Computed values

When stranskiite (CuZn₂As₂O₈) is calculated with mTASK, the magnetic moment per atom is 0.08 μB per atom.
When GaPSSe₃ (space group P1) is calculated with DFT-PBEsol, the static k value is 10.6.
We ran DFT-PBEsol on tellurium (Te) (space group P3₁21) (under 1 GPa) (remark: doubtful: two programs disagree under PBEsol) and found that its αc at 300 K is 4.637 ppm/K. As measured, Te (A8, P3121) at ambient pressure has a linear thermal expansion coefficient of -1.6 10⁻⁶/K (along c).
When KNaTeBr2Cl4 (space group C2) is calculated with rMS-RPBEl, the mean atomic volume is 38.0 Å³/atom.
When Ti₂TaGe (space group Fm3̄m) is calculated with DFT-PBEsol, the Debye temperature ΘD from the average sound velocity is 331.0 K.
When BaSi2 (space group P4332) (-1% biaxial strain in the (111) plane) is calculated with MACE-MPA-0 (machine-learned potential), the wavenumber of the lowest-lying optical phonon at the Brillouin zone centre (negative if imaginary) is 69.00 cm^-1.
When V6SnSb (space group Pm-3) is calculated with DFT-PBEsol, the bulk modulus is 184 GPa.
We ran DFT (r2SCAN) on PtPdSi (space group F4̄3m) (remark: without LO-TO splitting) and found that its maximum zone-center phonon frequency (no LO-TO splitting) is 325 cm^-1.
When Sn₂Pb₉Si (space group P3m1) is calculated with DFT (r2SCAN), the calculated energy gap is 0.00 eV.
When NaBrF₂ (space group P6₃/mmc) is calculated with BEEF-vdW, the calculated energy gap is 1.57 eV.
We ran DFT (LDA) on PtPdSi4 (space group P4/mmm) (at 15 GPa) and found that its wavenumber of the lowest-lying optical phonon at the Brillouin zone centre (negative if imaginary) is 84.74 cm^-1.
When Sn3Si2 (space group R-3m) is calculated with optB88-vdW, the near-Fermi-level density of states (DOS, window half-width ≈ 0.2 eV) is 0.058 states/eV per atom.
We ran vdW-DF3-opt1 on BSi₂P (space group I4̄2d) (under 2 GPa) (remark: without LO-TO splitting) and found that its maximum zone-center phonon frequency (no LO-TO splitting) is 770 cm^-1.
We ran HISS on Fe6TlGe (space group P4/mmm) (remark: doubtful: it relaxed to a cell whose proportions differ from the given one's by over 8%) and found that its magnetic moment per atom is 2.33 μB per atom.
We ran PET-MAD-S 1.6 (machine-learned potential) on barium yttrium tantalate (Ba₂YTaO₆) (space group I4/m) and found that its wavenumber of the lowest-lying optical phonon at the Brillouin zone centre (negative if imaginary) is -39.82 cm^-1.
We ran PET-MAD-S 1.6+D3(BJ) (machine-learned potential) on In₃GaAl₂N₆ (space group P3m1) and found that its C44 is 63.83 GPa, its polycrystalline Poisson's ratio ν (Hill average) is 0.300, its hardness (Vickers, empirical estimate) is 11.87 GPa, its vL (polycrystal) is 6.832 km/s, its isotropic aggregate VS is 3.650 km/s and its Debye temperature ΘD from the average sound velocity is 517.0 K.
When Hf₄Ga₃Si₅ (space group Cm) is calculated with vdW-DF3-opt2, the near-Fermi-level density of states (DOS, window half-width ≈ 0.4 eV) is 0.336 states/eV per atom.
When magnesium telluride (MgTe) (space group R3̄m) (-2% axial strain in the [112̄0] direction) is calculated with r2SCAN+D3(BJ), the lattice constant c is 21.36 Å, the theoretical density is 3.873 g/cc, the mean nearest-neighbour (NN) spacing is 2.770 Å, the shortest Mg–X distance (X in the first shell) is 2.770 Å, the longest Mg–X distance (X = first-shell neighbor) is 2.884 Å and the average Poisson strain is 0.665 %. As measured, unstrained MgTe (wurtzite, P63mc) has a density of 3.85 g/cm³.
We ran OFR2 on Pb₃S₂Se (space group Cmcm) and found that its electron effective mass m* is 0.52 m₀.
We ran M06-SX on ordered Cd₀.₆Mg₀.₄Se₀.₂Te₀.₈ (space group I4̄m2) (under 4 GPa) and found that its calculated energy gap is 2.28 eV.
When ordered K₀.₄Na₀.₆H (space group C2/m) is calculated with GW (G0W0@r2SCAN), the calculated minimum vertical band gap is 5.921 eV.
When K₂SrSnTe₄ (space group I4̄2m) (-0.75% axial strain in the [100] direction) is calculated with DFT (r2SCAN) (remark: without LO-TO splitting), the maximum zone-center phonon frequency (no LO-TO splitting) is 180 cm^-1.
When SrO₃ (space group Aea2) (under 10 GPa) is calculated with DFT-PBEsol, the mean atomic volume is 12.4 Å³/atom.
We ran DFT (r2SCAN) on AgInS₂O₈ (space group C2/m) (remark: doubtful) and found that its hole effective mass (harmonic mean over directions) is 4.704 m₀.
When beryllia (BeO) (space group F4̄3m) ((001)-plane biaxial strain: +3%, cell clamped out of plane) is calculated with hybrid DFT (HSE06), the calculated minimum vertical band gap is 8.743 eV. As measured, unstrained BeO (P63mc) has a band gap of 10.4 eV.
We ran DFT (r2SCAN) on Cs₂TeBr₄I₂ (space group C2/m) (remark: without LO-TO splitting) and found that its maximum zone-center phonon frequency (no LO-TO splitting) is 182 cm^-1.
When GaBP₂ (space group P3m1) is calculated with PET-OMAD-S (machine-learned potential), the wavenumber of the lowest-lying optical phonon at the Brillouin zone centre (negative if imaginary) is 109.0 cm^-1.
When Fr2CuAgSO3 (space group Cm) is calculated with hybrid DFT (HSE06) (remark: doubtful: the cell and its end members may not have kept one structure), the mixing energy relative to Fr₂CuAgO₄ and Fr₂CuAgS₄ in the Amm2 structure is 51.50 meV/atom.
We ran DFT (r2SCAN) on FeGa₂Te₄ (space group P4̄2m) (-1.2% axial strain in the [001] direction) (remark: not the ground state) and found that its mean atomic volume is 30.6 Å³/atom.
We ran r2SCAN+D3(BJ) on ordered In₁.₅Al₀.₅S₃ (space group Cm) (remark: without LO-TO splitting) and found that its maximum zone-center phonon frequency (no LO-TO splitting) is 545 cm^-1.
When YAuZnAl₂ (space group I4mm) is calculated with DFT-PBEsol, the wavenumber of the lowest-lying optical phonon at the Brillouin zone centre (negative if imaginary) is 87.17 cm^-1.
We ran DFT (LDA) on MgZn₂S₃ (space group P6₃mc) and found that its mean atomic volume is 19.9 Å³/atom.